Computed values

## NbOCl2Br in C2, No. 5
rVV10 results
unit-cell edge length a: 12.54 angstrom
unit cell dimension b: 3.915 angstrom
unit cell dimension c: 10.94 angstrom

## Zr2PtAu3 in P4mm, Hf substituting for Zr (next to 6 Au and 4 Pt), 1 in 8
optB88-vdW results
remark: doubtful: it includes the strain energy of another functional's geometry
substitution energy E_sub: 0.00 eV